Calculated properties

compound	symmetry	system	experiment	method	remark	result
ordered In0.8Al0.2P0.8As0.2	Imm2, orthorhombic	+3% biaxial strain in the (010) plane, other dimensions held	-	HSE	-	softest optical mode frequency at q = 0 (negative if unstable) 54.02 cm^-1
RhTeS2	C2/m	+2.4% biaxial strain in the (001) plane, other dimensions held	-	HISS	-	calculated band gap 0.00 eV
BiScO3 (bismuth scandium oxide)	R3c, rhombohedral	on the lattice of BiGaO3	-	evGW@r²SCAN	-	calculated band gap 4.30 eV
Nb2PdSi2	Immm	+1.5% uniaxial strain along [100]	-	HSE	-	volume 15.2 Å^3/atom
HgGaAsTe	Cm, monoclinic	-	-	mBEEF	-	calculated band gap 0.00 eV
NaBe4P3	R-3m, rhombohedral	-	-	PET-OMat-S (machine-learned potential)	-	softest optical mode frequency at q = 0 (negative if unstable) 118.8 cm^-1; mean phonon thermal conductivity κph at a temperature of 300 K 6.369 W/mK; κL perpendicular to c at 300 K 8.293 W/mK; c-axis lattice thermal conductivity at 300 K 2.521 W/mK; average lattice thermal conductivity of the isotopically pure crystal at 300 K 6.369 W/mK
Ga2AlP2Bi	Imm2, orthorhombic	-	-	GGA-PBEsol	-	volume 23.4 Å^3/atom
ordered In0.2Al0.8N	R-3m, rhombohedral	-	-	GGA-PBEsol	-	formation energy per atom -1.00 eV per atom
monoclinic aluminum orthoniobate	C2/m, monoclinic	-	-	DFT-LDA	doubtful: it includes the strain energy of another functional's geometry	formation energy per atom -3.22 eV per atom
As4S5 (tetraarsenic pentasulfide)	P21, monoclinic	-	-	r²SCAN+D3(BJ)	without LO-TO splitting	highest-frequency Γ mode without LO–TO splitting 391 cm^-1
B2NP	I-42d	+1% uniaxial strain along [100]	-	r²SCAN	-	volume 8.7 Å^3/atom
Al2Te5	I4/m, tetragonal	-	-	PBEsol+D3(BJ)-ATM	-	direction-averaged optical dielectric constant 16.38; n_avg (long-wavelength limit, mean over directions) 4.047
Cr2Zn	I4/mmm, tetragonal	on the lattice of Cr2Al	-	GGA-PBEsol	-	calculated band gap 0.00 eV
SnGeTe3	R-3, rhombohedral	-	-	rVV10	doubtful	c-axis lattice parameter 21.55 Å
BeS (beryllium monosulfide)	P63/mmc, hexagonal	-	-	HSE06+D3(BJ)	doubtful: it includes the strain energy of another functional's geometry	E − EWZ 492.9 meV/atom
Cs2PdTe2	Immm, orthorhombic	-	-	r²SCAN	-	softest optical mode frequency at q = 0 (negative if unstable) 36.68 cm^-1
ordered Mg0.5Cd0.5Ge2	P2/m, monoclinic	-	-	r²SCAN	-	density 5.445 g/cm^3; mean nearest-neighbour (NN) spacing 2.645 Å; mean Mg–neighbor distance (8 nearest neighbors) 2.932 Å; mean Cd–neighbor distance (8 nearest neighbors) 2.980 Å
BaAgAl2	R-3m, rhombohedral	-	-	r²SCAN	doubtful	unscreened plasma energy in the basal plane 4.974 eV; c-axis unscreened plasma energy 3.482 eV
InGaNSb	Pmn21	-	-	optPBE-vdW	-	formation energy per atom 0.07 eV per atom
w-aluminium nitride	-	-3.6% biaxial strain in the (10-10) plane	unstrained AlN (P63mc): band gap = 6.28 eV	GGA-PBEsol	-	calculated smallest direct gap 4.295 eV
TaVN2	Pmma, orthorhombic	-	-	MACE-MPA-0 (machine-learned potential)	-	formation energy per atom -0.94 eV per atom
chalcopyrite cadmium tin diphosphide	-	+1.5% shear strain between [110] and [001]	unstrained CdSnP2 (I-42d): band gap = 1.23 eV (77 K, direct, A transition, photoluminescence)	r²SCAN	-	calculated smallest direct gap 0.760 eV
YSc3Al4Pb4	Cm, monoclinic	-	-	GGA-PBEsol	-	volume 22.5 Å^3/atom
Mg2CdSnTe4	P2/m, monoclinic	-	-	BEEF-vdW	-	bulk modulus 41 GPa
V2MoCr	Fm-3m, cubic	-0.75% uniaxial strain along [110]	-	BLYP	-	D(E) averaged from about 0.2 eV below to about 0.2 eV above EF 0.852 states/eV per atom; mean Fermi velocity ⟨vF⟩ 5.137 10⁵ m/s; total energy per atom referenced to zero strain 0.318 meV/atom; applied uniaxial stress (σ > 0 for tension) -0.851 GPa
MoTlOCl4	C2, monoclinic	+1.5% biaxial strain in the (100) plane, other dimensions held	-	r²SCAN+rVV10	-	maximum site-projected spin moment 0.466 μB; total energy per atom referenced to zero strain 1.910 meV/atom; average in-plane stress (tensile positive) 0.820 GPa
Al2B5N6P	R3m, rhombohedral	-	-	rev-vdW-DF2	-	D(E) averaged from about 0.4 eV below to about 0.4 eV above EF 0.037 states/eV per atom
Cd2ScGe	P4/mmm	on the lattice of Mg2ScGe	-	MS0	-	D(E) averaged from about 0.2 eV below to about 0.2 eV above EF 0.348 states/eV per atom
In2Al2SbAs3	P-4m2	-	-	r²SCAN	without LO-TO splitting	highest-frequency Γ mode without LO–TO splitting 354 cm^-1
PdFeOTe	P4/nmm	at 4.5 GPa	-	PBEsol+DMFT	-	largest local d moment surviving at long times in the paramagnet 2.950 μB; max. d-shell μ_inst 3.121 μB
CsRbWF6	P3m1, trigonal	-	-	DFT-LDA	-	D(E) averaged from about 0.2 eV below to about 0.2 eV above EF 1.654 states/eV per atom
Pt3Li2	P-3m1, trigonal	-	-	PET-MAD-S 1.6 (machine-learned potential)	-	Hill shear modulus 56.58 GPa; Young's modulus E in the Hill approximation 147.8 GPa; elastic modulus C11 310.5 GPa; elastic modulus C12 101.9 GPa; elastic modulus C13 47.36 GPa; elastic modulus C33 184.3 GPa